Computed values

At the SevenNet-0 (machine-learned potential) level, tetragonal CuNiPtTa (I-4m2, no. 119) shows a C44 of 43.94 GPa, a Poisson's ratio (Voigt–Reuss–Hill average) of 0.416, a longitudinal wave speed c_L in a polycrystal of 3.977 km/s, a speed of sound (shear waves, polycrystal) of 1.504 km/s and a Θ_D (elastic) of 211.0 K.